[RPBE on rescaled rev-vdW-DF2 geometries] N/NbSi2(10-12) with Si termination, N present as an atomic layer, 9.8 × 10¹⁴ N atoms/cm² (remark: the same calculation in rev-vdW-DF2 missed its lab check on pure metals; the layer reconstructs the surface, and other reconstructions may be lower): E_ads per N atom vs. gas-phase NH3 − (3/2) H2, negative when exothermic = 0.42 eV